First-principles data

Calculations on a pair of neutral B and Rh atoms in vacuum (lowest electronic state found, spin-unrestricted) with scalar-relativistic LDA (remark: unlike r2SCAN's) yield a difference between the numbers of majority- and minority-spin electrons at 0.2 Å of 0.00.